Computed values

An In atom (with a share of the trapped electrons; neighbours O at 2.10, 2.12, 2.16 and 2.27 Å; nearest metal In at 2.67 Å; 4.92 Å from the defect) at interstitial H (charge -1; as a hydroxyl; nearest metals Ga at 2.6 Å, In at 2.7 Å, In at 2.7 Å, In at 2.9 Å and Zn at 3.0 Å) in low-density a-InGaZnO₄ (ρ = 5.24 g/cm³) was studied in r2SCAN ΔSCF (remark: not checked against measurements; a learned potential made the glass; metals trap two of the electrons, and in HSE06 such forms are almost never as stable as charge +1; includes a lasting rearrangement of the glass; without the cell's charged background, about 0.2 eV higher per unit of positive charge), where its core-level In 3d binding-energy shift (relative to its element's mean in the defect-free film) equals -0.57 eV.